The etch step (*Ge)GeF3 + HF(g) → *GeH + GeF4(g) (HF breaking the last Ge-Ge back bond; once the site has reacted with 2 HF) on dimerized Ge(100)-(2×1) with one terminal Ge-H bond per dimer atom (simulation cell of 1.28 nm²) was studied in r2SCAN+rVV10 (remark: may include the relief of strain in an etched pit), where its Δμ per cell along the outward normal (final minus initial surface, any gaseous product removed) equals 0.38 e Å.
The reaction Ga(C2H5)2* → GaH(C2H5)* + C2H4(g) (β-hydride elimination; the group's β H atom goes to the Ga atom that bore the alkyl) at the two atoms of one dimer (Si-Ga(C2H5)2 and Si-H) on otherwise H-passivated Si(001)-(2 × 1) surface (in-plane supercell area of 2.36 nm²) was studied in r2SCAN+rVV10, where its Δμ_z per cell (z outward, surface after the step minus surface before, any gaseous product removed) equals -0.13 e Å.
Within r2SCAN+rVV10, the etch step (*O)SnF3 + HCl(g) → *OH + SnClF3(g) (HCl breaking the last Sn-O back bond; once the site has reacted with 2 HF; Sn in place of the reacting Si atom; the site also has a dative bond to *OH) on α-cristobalite SiO2(101) surface with 4.9 single silanols/nm² (simulation cell of 1.63 nm²) (remark: the saddle covers only part of the step) is found to have an out-of-plane dipole change per cell at the transition state (relative to the surface before reaction, positive outwards) of 0.02 e Å.
Within r2SCAN+rVV10, the etch step (*N)2(*NH)Si(OH) + HF(g) → (*N)(*NH)SiF(OH) + *NH (HF breaking the Si-N back bond (to *N), with a neighbouring group of the surface as the proton's relay) on β-Si3N4(0001) with 6.0 OH and 6.0 NH per nm² (1.50 nm² cell) (remark: the surface is metastable, as it has a lower form) is found to have a Δμ_⊥ per cell (initial surface → adsorbed products, outward positive) of 0.13 e Å.
The reaction GaCH3(g) + H* → GaH(CH3)* (insertion in a surface bond) at a surface Ge atom next to Si on (001)-oriented silicon with a chemisorbed hydrogen adlayer (2×1 reconstruction) (in-plane supercell area of 2.36 nm²) was studied in r2SCAN+rVV10, where its surface-normal dipole of the simulation cell at the TS minus that of the surface before reaction (positive outwards) equals 0.19 e Å, its Hirshfeld charge on the reacting Ge atom in the transition state equals -0.01 e, its Hirshfeld charge on the reacting H atom in the transition state equals -0.07 e, its Hirshfeld charge on the reacting Ga atom in the transition state equals 0.25 e and its change in the cell's outward dipole (with the products adsorbed, from the surface before the step) equals 0.13 e Å.
The etch step (*C)3Si(OH) + H2O(g) → (*C)2Si(OH)2 + *CH (H2O breaking the Si-C back bond) on 4H-SiC(0001), with one OH on each top Si atom (0.98 nm² cell) was studied in r2SCAN+rVV10 (remark: on the hexagonally stacked one of this polytype's two terraces; the saddle covers only a later part of the step), where its out-of-plane dipole change per cell at the transition state (relative to the surface before reaction, positive outwards) equals 0.13 e Å.